DFT results

| crystal | case | functional | remark | ΔH(298 K) relative to separated reactants [kJ mol⁻¹] |
|---|---|---|---|---|
| the reactant complex of the gas-phase ligand exchange MoCl5 + In(CH3)3 → Mo(CH3)Cl4 + In(CH3)2Cl | doublet | ωB97M-V//ωB97X-D3(BJ) | not checked against measurements | -27.5 |
| the reactant complex of the gas-phase protolysis WO2Cl2 + PH3 → WO2(PH2)Cl + HCl | singlet | r2SCAN-D4//ωB97X-D3(BJ) | not checked against measurements | -29.5 |
| product complex for the gas-phase abstraction reaction NiCl2 + GeH3 → NiCl + GeH3Cl | spin multiplicity 2 | PW6B95-D3(BJ)//ωB97X-D3(BJ) | not checked against measurements | -165.4 |
| entrance complex for the TiCl3 + GeH3Cl abstraction channel of the gas-phase TiCl4 + GeH3 reaction | spin multiplicity 2 | r2SCAN-D4//ωB97X-D3(BJ) | not checked against measurements | -2.0 |
| gas-phase adduct of Al(CH3O)2(CH3) with CH3OH preceding protonolysis to Al(CH3O)3 and CH4 | multiplicity = 1 | PW6B95-D3(BJ)//ωB97X-D3(BJ) | not checked against measurements | -86.1 |
| an intermediate of the gas-phase ligand exchange MnCp2 + Al(CH3)3 → Mn(CH3)Cp + Al(CH3)2Cp | sextet, with both the old and the new bonds | ωB97M-V//ωB97X-D3(BJ) | not checked against measurements; a ground state's spin is unsure | -41.5 |
| gas-phase adduct of TaCl5 with PH3 preceding protonolysis to Ta(PH2)Cl4 and HCl | multiplicity = 1 | PW6B95-D3(BJ)//ωB97X-D3(BJ) | not checked against measurements | -62.4 |
| exit-channel complex of the gas-phase ligand exchange SnCl4 + Al(N(CH3)2)3 → Sn(N(CH3)2)Cl3 + Al(N(CH3)2)2Cl | multiplicity = 1 | r2SCAN-D4//ωB97X-D3(BJ) | not checked against measurements | -196.0 |
| entrance-channel complex of the protolysis PtF6(g) + CH3CH(CH3)OH(g) → Pt(CH3CH(CH3)O)F5(g) + HF(g) | triplet multiplicity | ωB97M-V//ωB97X-D3(BJ) | not checked against measurements; strong spin-orbit coupling is left out | -174.6 |
| association complex formed by Hf(CH3)3Cl and Al(CH3)3 in the gas phase before they exchange ligands to yield Hf(CH3)4 and Al(CH3)2Cl | multiplicity = 1 | PBE0-D3(BJ)//ωB97X-D3(BJ) | not checked against measurements | -72.5 |
| reactant complex of the gas-phase oxidative addition Mo(EtCp)2 + Si2H6 → Mo(EtCp)2(SiH3)2 | triplet multiplicity | PW6B95-D3(BJ)//ωB97X-D3(BJ) | not checked against measurements | -18.1 |
| the product complex of the gas-phase ligand exchange NbF5 + In(CH3)3 → Nb(CH3)F4 + In(CH3)2F | singlet | r2SCAN-D4//ωB97X-D3(BJ) | not checked against measurements | -102.2 |
| reactant complex of the gas-phase oxidative addition Rh(EtCp)(CO) + SiH2Cl2 → Rh(SiH2Cl)(EtCp)Cl(CO) | multiplicity = 1 | PBE0-D3(BJ)//ωB97X-D3(BJ) | not checked against measurements | -73.8 |
| post-reaction complex of the gas-phase protolysis ScHCl2 + H2 → ScH2Cl + HCl | multiplicity = 1 | ωB97M-V//ωB97X-D3(BJ) | not checked against measurements | 158.5 |
| intermediate of the gas-phase ligand exchange Hf(N(CH3)2)3Cp + BH3 → HfH(N(CH3)2)2Cp + BH2N(CH3)2 | singlet state, old and new bonds both present | PBE0-D3(BJ)//ωB97X-D3(BJ) | not checked against measurements | -200.8 |
| the product complex of the gas-phase protolysis ScHBr2 + H2 → ScH2Br + HBr | singlet | PW6B95-D3(BJ)//ωB97X-D3(BJ) | not checked against measurements | 168.8 |